Task: estimate the TASK on r2SCAN+rVV10 geometries result for a shorted metal-ferroelectric-metal structure of Pca2_1 Hf0.5Zr0.5O2(001) with Ti-terminated TiN(111) as top and bottom electrodes (8 cation planes thick, ordered alloy, rock-salt TiN strained to fit the film, single domain, polarization counted from cubic fluorite, with Al in place of all the outermost cations and 1/2 O removed for each outermost cation at its top interface, polarized toward the top interface) (remark: not checked against measurements; an interface reacted; the reference film became distorted at an interface).
Answer: shift of the top interface's electron barrier from the stoichiometric interface's 0.15 eV

Q: What does LDA on r2SCAN+rVV10 geometries give for a shorted capacitor of polar (Pca21) Hf0.5Zr0.5O2 (001) between RuAl(110) electrodes (8 cation planes thick, ordered alloy, CsCl-type RuAl strained to fit the film, abrupt single-domain model, polarization counted from cubic fluorite, with 1 O added for each outermost cation at its top interface, polarized away from the top interface) (remark: not checked against measurements; an electrode reconstructed)?
A: The shift of the top interface's electron barrier from the stoichiometric interface's is 0.05 eV.

Q: What does r2SCAN+rVV10 give for a w-Al0.67Sc0.33N(0001) capacitor (Mo(110) electrodes, shorted, V = 0) (8 cation planes thick, ordered alloy with zigzag chains of the rarer cation, bcc Mo strained to fit the film, single domain, with 1/3 F added for each outermost cation at its top interface, polarized away from the top interface) (remark: not checked against measurements; an interface reacted)?
A: The shift of the top interface's electron barrier from the stoichiometric interface's is 0.03 eV.

Q: What does r2SCAN+rVV10 give for a ferroelectric Pca2_1 ZrO2(111) film sandwiched between Ru(0001) electrodes under short-circuit conditions (6 cation planes thick, hcp Ru strained to fit the film, abrupt single-domain model, polarization counted from cubic fluorite, with 1 O removed for each outermost cation at its top interface, polarized away from the top interface) (remark: not checked against measurements)?
A: The shift of the top interface's electron barrier from the stoichiometric interface's is -0.22 eV.

Q: What does PBEsol on r2SCAN+rVV10 geometries give for a shorted metal-ferroelectric-metal structure of Pca2_1 Hf0.5Zr0.5O2(001) with O-terminated RuO2(100) as top and bottom electrodes (8 cation planes thick, ordered alloy, rutile RuO2 strained to fit the film, abrupt single-domain model, polarization counted from cubic fluorite, with 1 O added for each outermost cation at its top interface, polarized away from the top interface) (remark: not checked against measurements; sensitive to spin; sensitive to spin in the reference capacitor; the reference film became distorted at an interface)?
A: The shift of the top interface's electron barrier from the stoichiometric interface's is 0.18 eV.

Task: estimate the TASK on r2SCAN+rVV10 geometries result for a shorted capacitor of polar (Pca21) Hf0.5Zr0.5O2 (001) between Si-ended CoSi2(001) electrodes (8 cation planes thick, ordered alloy, fluorite-type CoSi2 strained to fit the film, abrupt single-domain model, polarization counted from cubic fluorite, with 1/2 H added for each outermost cation at its top interface, polarized toward the top interface) (remark: not checked against measurements; the electrode is strained by up to 5.1%).
Answer: shift of the top interface's electron barrier from the stoichiometric interface's -0.63 eV

Q: What does r2SCAN+rVV10 give for a ferroelectric Pca2_1 HfO2(001) film sandwiched between W(110) electrodes under short-circuit conditions (8 cation planes thick, bcc W strained to fit the film, abrupt single-domain model, polarization counted from cubic fluorite, with 1/2 O removed and 1/2 N added for each outermost cation at its top interface, polarized away from the top interface) (remark: not checked against measurements)?
A: The shift of the top interface's electron barrier from the stoichiometric interface's is -0.08 eV.

Q: What does PBEsol on r2SCAN+rVV10 geometries give for a ferroelectric Pca2_1 HfO2(111) film sandwiched between Ru(0001) electrodes under short-circuit conditions (6 cation planes thick, hcp Ru strained to fit the film, abrupt single-domain model, polarization counted from cubic fluorite, with 1 O added for each outermost cation at its top interface, polarized away from the top interface) (remark: not checked against measurements)?
A: The shift of the top interface's electron barrier from the stoichiometric interface's is 0.75 eV.

Task: estimate the PBEsol on r2SCAN+rVV10 geometries result for tetragonal (P4mm) BaTiO3(001) sandwiched between short-circuited Pt(001) electrodes (17 cation planes thick, ending in BaO, fcc Pt strained to fit the film, abrupt single-domain model, with Ca in place of all the outermost cations at its top interface, polarized away from the top interface, reached by spontaneous reversal from the opposite polarity) (remark: not checked against measurements).
Answer: shift of the top interface's electron barrier from the stoichiometric interface's (with the stoichiometric capacitor polarized the opposite way) -0.10 eV